Calculated properties

When AgSb2O6 [C2/m] is calculated with DFT-HSE06, the theoretical smallest direct band-gap energy E_g,dir is 1.83 eV.